Compound, Space group, Functional, Result
trigonal Sb2TeSe, P3m1, optB88-vdW, atomic volume 31.8 Å^3/atom
perovskite-type Sc3BIn, -, PBE, bulk modulus B 78 GPa